Calculations on HfPd4Al3 [R-3m] (-3% biaxial strain in the (0001) plane) with DFT (r2SCAN) yield a calculated band gap of 0.00 eV.